First-principles data

orthorhombic MgZrZn3 (Cmcm); r2SCAN; compression modulus: 86 GPa
C15b Laves phase MgCu4Sn; r2SCAN; Cu-3d N(E_F) per eV per Cu atom: 0.052; Sn-5s N(E_F) per eV per Sn atom: 0.010; Sn-5p N(E_F) per eV per Sn atom: 0.28
hexagonal Mg4Ir2InSi (P-6m2); r2SCAN; interband contribution to ε_2 at 0.5 eV: 20; interband contribution to ε_2 at 0.75 eV: 18; interband contribution to ε_2 at 1 eV: 22; interband contribution to ε_2 at 1.25 eV: 13; interband contribution to ε_2 at 1.5 eV: 14; interband contribution to ε_2 at 2 eV: 15
cubic YMgRhIr (F-43m); r2SCAN; N(E_F) with SOC: 0.47 per eV per atom; SOC-corrected cohesive energy: 4.98 eV atom⁻¹